1. InSi2VO8 (I-4m2): mBJ (remark: doubtful) m_e* 4.21 m_e
2. BaGa2ZrO6 (P4/mmm): DFT (r2SCAN) m_e* 0.68 m_e
3. hexagonal delafossite CuYO₂, 9 GPa: DFT (LDA) m_e* 0.69 m_e
4. TlCu3HfSe4 (P-43m): DFT (PBEsol) (remark: doubtful) m_e* 0.34 m_e
5. Ti₂PbSrO₆ (I4̄2m, tetragonal): AM05 m_e* 0.60 m_e
6. AlInZn₃O₆ (R3m, rhombohedral): DFT (PBE) m_e* 0.23 m_e
7. Cd3ZnSe4 (P3m1), +3% uniaxial strain along [11-20]: DFT (PBEsol) m_e* 0.06 m_e
8. MoWSe₂Te₂ (P3m1, trigonal), -0.75% [112̄0] uniaxial strain: rev-vdW-DF2 (remark: doubtful) m_e* 0.54 m_e
9. CsPbI₃ (cesium lead iodide) (Pm3̄m, cubic), fixed CsPbBr₃ cell: r²SCAN+D3(BJ) m_e* 0.10 m_e
10. TiSnPb₂O₆ (Pmm2, orthorhombic): DFT (PBEsol) m_e* 0.62 m_e
11. HgMgHF₃ (Cmcm, orthorhombic): DFT (PBEsol) m_e* 0.67 m_e
12. Bi2SbTe3 (P3m1), -1% biaxial strain in the (0001) plane: PBE+D3(BJ) (remark: doubtful: the gap is so narrow that the bands may be inverted) m_e* 0.09 m_e
13. GeCP₂H₅I₃ (Amm2, orthorhombic), fixed SnCP₂H₅I₃ cell: DFT (PBE) m_e* 0.46 m_e
14. BiSbSe2Te (R3m): optB88-vdW (remark: doubtful: the gap is so narrow that the bands may be inverted) m_e* 0.23 m_e
15. Ga₃YO₆ (R3, rhombohedral): r²SCAN+D3(BJ)-ATM m_e* 0.31 m_e
16. Zn₂MgO₃ (C2/m, monoclinic), +1.6% uniaxial deformation along [100], cell otherwise fixed: DFT (PBEsol) m_e* 0.23 m_e
17. Ta₂O₅ (tantalum pentoxide) (Pbam, orthorhombic), +2.25% [010]/[100] shear strain: DFT (PBE) m_e* 0.71 m_e
18. Mg3Zn2CdSe6 (P31m): PBEsol+U m_e* 0.13 m_e
19. ZrTiO4 (Pc), -3.6% biaxial strain in the (010) plane: SCAN m_e* 2.38 m_e
20. Li₂AsBiO₆ (R3, rhombohedral): DFT (PBEsol) m_e* 0.48 m_e
21. CdCl₂ (cadmium chloride) (R3̄m, rhombohedral): PBE+D3(BJ) m_e* 0.37 m_e
22. MoS2, sheet: DFT (LDA) m_e* 0.45 m_e
23. Ge₃Si₃N₈ (Cc, monoclinic), +3% equibiaxial strain in (001), other strain components zero: DFT (PBEsol) m_e* 0.34 m_e
24. Ge₃SiO₈ (Cmmm, orthorhombic), +1% equibiaxial strain in (100): AM05 m_e* 0.24 m_e